Calculated properties

We ran PBEsol on Ge₃SiTa₄Ti₄ (#38) (-1.2% equibiaxial strain in (100)) and found that its lowest Γ-point phonon frequency excluding acoustic modes (imaginary reported as negative) is -48.60 cm-1.
We ran MACE-MPA-0 (machine-learned potential) on Sr2Au3Ge (R-3m) (remark: without LO-TO splitting) and found that its highest optical phonon frequency at Γ is 119 cm-1.
When BK₂O₄Sc (#82) is calculated with SevenNet-0 (machine-learned potential) (remark: without LO-TO splitting), the highest optical phonon frequency at Γ is 870 cm-1.
When AlCNZr (#160) is calculated with r2SCAN+rVV10, the E_form is -1.0 eV per atom.